Calculated properties

Q: What does r2SCAN meta-GGA give for Cr(SO₄)₂ (space group C2/m)?
A: The avg. spin mag. moment per Cr (own + induced) is 2 μ_B.

Q: What does r2SCAN meta-GGA give for CrP₂O₈ (space group C2/c)?
A: The avg. spin mag. moment per Cr (own + induced) is 2 μ_B.

Task: estimate the r2SCAN+U result for NiPdO3 (space group C2/c).
Answer: avg. spin mag. moment per Ni (own + induced) 2 μ_B

Task: estimate the r2SCAN meta-GGA result for Ag₂PdIrF₈ (space group P1̄).
Answer: avg. spin mag. moment per Ir (own + induced) 1 μ_B